First-principles data

Formula; Symmetry; Case; Theory; Remark; Result
monoclinic HfO2; P21/c; Tc on Hf's site, net spin 1 μB at charge -4 and 0 μB at charge -5; HISS; "one charge is never the lowest (negative U); the host also self-traps holes; such values missed their lab check"; emission FWHM at 0 K for hole capture in charge state -5 0.50 eV
GaN; -; W interstitial (Wᵢ), total magnetic moment 0 μB for q = +6 and 1 μB for q = +5, metastable configuration at q = +5; HISS; "the same atoms are lower as another defect; an unsure charge correction; such values missed their lab check"; spectral width of the emission at T = 0 K (e⁻ capture, initial q = +6) 0.45 eV
β-gallium oxide; -; Tc dopant on a Ga site, Ga site type: 6 × O at mean 2.00 Å, spin polarization 1 μB at q = +3 and 2 μB at q = +2, metastable minimum used for q = +3; HISS; such values missed their lab check; spectral width of the emission at T = 0 K (e⁻ capture, initial q = +3) 0.54 eV
corundum (Al₂O₃); -; Co interstitial (Coᵢ), N↑ − N↓ equivalent to 2 μB at q = +1 and 1 μB at q = 0; HISS; "one charge is never the lowest (negative U); a lower electronic state was found; such values missed their lab check"; emission FWHM at 0 K for hole capture in charge state 0 0.74 eV
β-Si₃N₄; P6₃/m, #176; substitutional Pb on the Si site (Pb(Si)), N↑ − N↓ equivalent to 0 μB at q = 0 and 1 μB at q = -1; DFT (r2SCAN); "one charge is never the lowest (negative U); such values missed their lab check"; "spectral width of the emission at T = 0 K (e⁻ capture, initial q = 0) 0.56 eV; emission FWHM at 0 K for hole capture in charge state -1 0.57 eV"
Si; -; substitutional Re impurity (Re(Si)), N↑ − N↓ equivalent to 2 μB at q = +1 and 1 μB at q = 0; HISS; such values missed their lab check; "spectral width of the emission at T = 0 K (e⁻ capture, initial q = +1) 0.12 eV; emission FWHM at 0 K for hole capture in charge state 0 0.12 eV"
4H-SiC; P63mc; Cl on C's site next to a vacancy of C, on the hexagonal site of C and the hexagonal site of C, net spin 1 μB at charge +2 and 0 μB at charge +1, in a metastable form at charge +2; HISS; such values missed their lab check; "spectral width of the emission at T = 0 K (e⁻ capture, initial q = +2) 0.41 eV; emission FWHM at 0 K for hole capture in charge state +1 0.39 eV"
low quartz (SiO₂); -; substitutional Ir on the Si site (Ir(Si)), N↑ − N↓ equivalent to 2 μB at q = -1 and 1 μB at q = -2; DFT (r2SCAN); such values missed their lab check; emission FWHM at 0 K for hole capture in charge state -2 0.55 eV
GaAs; -; substitutional Re on the Ga site (Re(Ga)), N↑ − N↓ equivalent to 1 μB at q = +1 and 0 μB at q = 0; DFT (r2SCAN); such values missed their lab check; spectral width of the emission at T = 0 K (e⁻ capture, initial q = +1) 0.09 eV
AlN; -; Be–vacancy defect pair (Be(Al)–v(Al)), N↑ − N↓ equivalent to 2 μB at q = +2 and 1 μB at q = +1; hybrid DFT (HSE06); "the same atoms are lower as another defect; such values missed their lab check"; spectral width of the emission at T = 0 K (e⁻ capture, initial q = +2) 0.48 eV
m-ZrO₂; -; substitutional Cr on the Zr site (Cr(Zr)), N↑ − N↓ equivalent to 0 μB at q = +2 and 1 μB at q = +1; hybrid DFT (HSE06); "the same atoms are lower as another defect; the spin is unsure; a lower electronic state was found; such values missed their lab check"; spectral width of the emission at T = 0 K (e⁻ capture, initial q = +2) 0.54 eV
InGaZnO4; P2/m; Hg on Ga's site, with its cations ordered, net spin 0 μB at charge +1 and 1 μB at charge 0; HISS; "a lower electronic state was found; such values missed their lab check"; spectral width of the emission at T = 0 K (e⁻ capture, initial q = +1) 0.54 eV